r2SCAN run on BaIrAl2In2 in Pmc21 finished: density = 7.163 g/cm³, mean distance to the nearest neighbour = 2.783 Å, lattice constant a = 4.195 Å, lattice constant b = 7.814 Å, lattice constant c = 8.673 Å, mean distance from In to its 2 nearest neighbours = 2.759 Å